{"formula": "Ge5SiC2", "sg": "R3m", "xc": "PBE", "density of states within about 0.4 eV of the Fermi level [states/eV per atom]": 0.114}
{"formula": "HfZrSe3Te", "sg": "P3m1", "case": "Bi substituting for Te, 1 in 4", "xc": "rev-vdW-DF2", "density of states within about 0.4 eV of the Fermi level [states/eV per atom]": 0.282}
{"formula": "titanium aluminum carbide 312 MAX phase", "case": "Mo(Ti) defect (3-fold site), with 16.7% molybdenum", "xc": "r²SCAN", "remark": "doubtful: the average over energy may be far from the value at the Fermi level itself, and can even change the other way", "density of states within about 0.4 eV of the Fermi level [states/eV per atom]": 0.311}
{"formula": "trigonal Mn₂ZnTe₃", "sg": "P3̄m1, trigonal", "case": "neutral Zn(Te) defect (next to 6 Mn), 24-atom host supercell", "xc": "PBE", "density of states within about 0.4 eV of the Fermi level [states/eV per atom]": 0.492, "spin polarisation near the Fermi level [%]": -5.51, "net spin moment of the cell [μB]": 32.53, "largest spin moment on one atom [μB]": 4.014}
{"formula": "tetragonal Ti₂Ru₃RhAl₂", "sg": "I4̄m2, tetragonal", "case": "neutral V(Rh) defect, 32-atom host supercell", "xc": "PBE", "density of states within about 0.4 eV of the Fermi level [states/eV per atom]": 0.430}
{"formula": "orthorhombic W₂MoN₃", "sg": "Pmn2₁, orthorhombic", "xc": "PW91", "density of states within about 0.4 eV of the Fermi level [states/eV per atom]": 0.543}
{"formula": "C49 hafnium disilicide", "case": "Ge(Si) defect (next to 4 Hf and 4 Si), with 5% germanium", "xc": "r²SCAN", "density of states within about 0.4 eV of the Fermi level [states/eV per atom]": 0.229}
{"formula": "tetragonal FeNi₆Sb", "sg": "P4/mmm, tetragonal", "case": "neutral V(Ni) defect (next to 4 Fe and 8 Ni), 32-atom host supercell", "xc": "PBEsol", "density of states within about 0.4 eV of the Fermi level [states/eV per atom]": 0.830, "spin polarisation near the Fermi level [%]": -35.12, "net spin moment of the cell [μB]": 20.16, "largest spin moment on one atom [μB]": 2.921}
{"formula": "trigonal ZrWC", "sg": "P3m1, trigonal", "case": "neutral V(W) defect, 27-atom host supercell", "xc": "r²SCAN", "density of states within about 0.4 eV of the Fermi level [states/eV per atom]": 0.459}
{"formula": "monoclinic SbAs₇", "sg": "Pm, monoclinic", "case": "Ge(As) defect (site 7 of 7), 1 in every 28 substituted", "xc": "LDA", "density of states within about 0.4 eV of the Fermi level [states/eV per atom]": 0.171}
{"formula": "orthorhombic AuCuSn₈", "sg": "C222, orthorhombic", "case": "Mn(Cu) defect, 1 in every 4 substituted", "xc": "PBE", "density of states within about 0.4 eV of the Fermi level [states/eV per atom]": 0.453, "spin polarisation near the Fermi level [%]": -6.87, "net spin moment of the cell [μB]": 2.363, "largest spin moment on one atom [μB]": 2.581}
{"formula": "Hf3ZrNi7Ge6", "sg": "R-3m", "xc": "PBE", "density of states within about 0.4 eV of the Fermi level [states/eV per atom]": 0.744, "energy of mixing from Hf4Ni7Ge6 and Zr4Ni7Ge6 in the Im-3m structure [meV/atom]": -1.138}
{"formula": "pyrite-type platinum diantimonide", "case": "neutral Sb(Pt) defect, 48-atom host supercell", "xc": "r²SCAN+D3(BJ)", "density of states within about 0.4 eV of the Fermi level [states/eV per atom]": 0.182}
{"formula": "CaCu5-type lanthanum pentanickel", "case": "K(La) defect, with 25% potassium", "xc": "SCAN", "density of states within about 0.4 eV of the Fermi level [states/eV per atom]": 0.825, "spin polarisation near the Fermi level [%]": -57.54, "net spin moment of the cell [μB]": 8.268, "largest spin moment on one atom [μB]": 0.542}
{"formula": "NbSi2C3", "sg": "P3m1", "case": "neutral C-on-Si antisite (site 1 of 2), 24-atom cell", "xc": "revPBE", "density of states within about 0.4 eV of the Fermi level [states/eV per atom]": 0.278}
{"formula": "trigonal Ni₂In₃", "sg": "P3̄m1, trigonal", "xc": "LDA", "density of states within about 0.4 eV of the Fermi level [states/eV per atom]": 0.341}